DFT results

When InGa2Al2P5 (space group I-4m2) (-1.5% biaxial strain in the (001) plane) is calculated with GGA-PBEsol, the cell parameter a is 3.855 Å, the c is 28.14 Å, the density is 3.678 g/cc, the average nearest-neighbor distance is 2.371 Å, the smallest first-neighbour distance of aluminum is 2.363 Å and the maximum first-shell Al–neighbour separation r_max is 2.365 Å.

When monoclinic Ca₂N₂Br (space group #15) (+0.5% (010) biaxial strain) is calculated with r²SCAN, the cell parameter a is 14.49 Å, the cell parameter along the b axis is 3.920 Å, the c is 6.573 Å, the density is 3.430 g/cc, the average nearest-neighbor distance is 2.029 Å and the smallest first-neighbour distance of calcium is 2.237 Å.

When monoclinic Co₂Cr (space group #8) (at 4 GPa) is calculated with GGA-PBEsol, the cell parameter a is 8.930 Å, the cell parameter along the b axis is 2.435 Å, the c is 5.772 Å, the density is 9.276 g/cc, the average nearest-neighbor distance is 2.407 Å and the smallest first-neighbour distance of chromium is 2.400 Å.

When PtNi4Al5 (space group P4/m) is calculated with GGA-PBEsol, the cell parameter a is 6.465 Å, the c is 2.932 Å, the density is 7.654 g/cc and the average nearest-neighbor distance is 2.489 Å.